rhombohedral La3GaO (R-3m, #166) was studied in LDA, where its density of states within about 0.4 eV of the Fermi level equals 0.615 states/eV per atom.

Within TM, Re substituting for Cr in Cr2GaC MAX phase (P63/mmc) (1 in 16) (remark: doubtful) is found to have a density of states within about 0.4 eV of the Fermi level of 0.806 states/eV per atom, a spin polarisation near the Fermi level of 0.39 %, a net spin moment of the cell of 0.237 μB and a largest spin moment on one atom of 1.314 μB.

Within PBEsol, the Mn_Ta defect in orthorhombic TaAl2 (Pnma, #62) (site fraction 1/8) is found to have a density of states within about 0.4 eV of the Fermi level of 0.408 states/eV per atom, a spin polarisation near the Fermi level of -4.78 %, a net spin moment of the cell of 2.536 μB and a largest spin moment on one atom of 2.504 μB.

monoclinic Hf2FeSi2 (C2/m, #12) was studied in PBEsol, where its density of states within about 0.4 eV of the Fermi level equals 0.565 states/eV per atom.

Within r²SCAN, the neutral V_Mo defect (next to 2 Ta and 6 W) in orthorhombic TaW5Mo6 (Immm, #71) (24-site supercell) is found to have a density of states within about 0.4 eV of the Fermi level of 0.491 states/eV per atom.

monoclinic Hf3ZnGa3 (C2/m, #12) was studied in r²SCAN+SOC, where its density of states within about 0.4 eV of the Fermi level equals 0.455 states/eV per atom.

Within r²SCAN, cubic Sc2Ni2Se7 (Fd-3m, #227) is found to have a density of states within about 0.4 eV of the Fermi level of 0.379 states/eV per atom.

Within LAK, a neutral Pd vacancy in HfPd2P2 (P-3m1) (30-atom cell) is found to have a density of states within about 0.4 eV of the Fermi level of 0.539 states/eV per atom.